First-principles data

formula & space group & functional & bulk modulus [GPa] \\
\hline
TiPtSi & F-43m & r2SCAN & 180 \\